First-principles data

According to PET-MAD-S 1.6 (machine-learned potential), BaSrSn2F12 in R-3m has a ΔHf of -3.36 eV atom⁻¹.
According to DFT (r2SCAN), Ge₃Si₅ in I4̄2m has a ΔHf of 0.01 eV atom⁻¹.
Experimentally, LiCl (Fm-3m) has a formation enthalpy of -2.117 eV/atom (298 K). According to DFT (PBEsol), LiCl in P63/mmc has a ΔHf of -1.86 eV atom⁻¹.
At the TM level, Sc₃AgRh₂Ge₃ in Amm2 (remark: doubtful: it includes the strain energy of another functional's geometry) shows a ΔHf of -0.88 eV atom⁻¹.
According to mBEEF, Li₂PdI₆ in P3̄1m (remark: doubtful: it includes the strain energy of another functional's geometry) has a ΔHf of -0.80 eV atom⁻¹.
At the PET-OMAD-S (machine-learned potential) level, Sn₆SiGe₃ in R3m shows a ΔHf of 0.06 eV atom⁻¹.
At the SCAN level, Nb₂IrAl₃ in P6₃/mmc (remark: doubtful: it includes the strain energy of another functional's geometry) shows a ΔHf of -0.77 eV atom⁻¹.
At the DFT-LDA level, Nb₆TeSe in Pm3̄ shows a ΔHf of -0.25 eV atom⁻¹.
According to PET-MAD-S 1.6 (machine-learned potential), Pt₂Sn₅ in R3̄m has a ΔHf of -0.31 eV atom⁻¹.
According to vdW-DF3-opt1, PdAu₂Sn₄ in C2/m (remark: doubtful: it includes the strain energy of another functional's geometry) has a ΔHf of -0.28 eV atom⁻¹.
According to PBEsol+D3(BJ), Sn₄BiAsP in P2₁/m (remark: doubtful: it includes the strain energy of another functional's geometry) has a ΔHf of -0.07 eV atom⁻¹.
According to rev-vdW-DF2, InSbS in Cm has a ΔHf of -0.35 eV atom⁻¹.
At the hybrid DFT (HSE06) level, GdRhSi in Pnma (remark: doubtful: it includes the strain energy of another functional's geometry) shows a ΔHf of -1.11 eV atom⁻¹.
According to r2SCAN+SOC, Ti₄Pd₂SiGe₃ in Amm2 has a ΔHf of -0.68 eV atom⁻¹.
At the PET-OMat-S (machine-learned potential) level, ZnCd₃STe₃ in R3m shows a ΔHf of -0.49 eV atom⁻¹.
At the PET-MAD-S 1.6 (machine-learned potential) level, Cs₃GaF₆ in R3̄ shows a ΔHf of -3.06 eV atom⁻¹.
At the DFT (PBEsol) level, Sc₅Ni₄Zn in P4/mmm shows a ΔHf of -0.47 eV atom⁻¹.
At the hybrid DFT (HSE06) level, TaAu₂Cu in P4mm (remark: doubtful: it includes the strain energy of another functional's geometry) shows a ΔHf of 0.02 eV atom⁻¹.
At the vdW-DF2 level, NaBa3Ru2O9 in P63/mmc (remark: not the ground state; doubtful: it includes the strain energy of another functional's geometry) shows a ΔHf of -2.20 eV atom⁻¹.
According to DFT (PBEsol), Cs₂MoO₂S₂ in C2/c has a ΔHf of -1.59 eV atom⁻¹.
At the PET-OMat-S (machine-learned potential) level, HfZrTi₂Te₈ in C2/m (remark: doubtful: it includes the strain energy of another functional's geometry) shows a ΔHf of -0.77 eV atom⁻¹.
At the DFT (r2SCAN) level, PdPt₃Se₈ in R3̄ shows a ΔHf of -0.22 eV atom⁻¹.
At the DFT-LDA level, HfTiSnS₆ in Cm shows a ΔHf of -1.18 eV atom⁻¹.
At the hybrid DFT (HSE06) level, HgAl₂Te₂Se₂ in P1 shows a ΔHf of -0.66 eV atom⁻¹.